Calculated properties

At the GFN1-xTB (tight binding) level, Ga4As2BiP [I-4] (+0.8% biaxial strain in the (110) plane) shows an E$_{strained}$ − E$_{unstrained}$ of 1.012 meV per atom and an average in-plane normal stress (+ tensile, − compressive) of 0.753 GPa.
According to DFT (r2SCAN), AlIn$_2$Mg [I$\bar{4}$m2] (+3% biaxial strain parallel to (001), zero out-of-plane strain) (remark: doubtful) has an E$_{strained}$ − E$_{unstrained}$ of 13.12 meV per atom.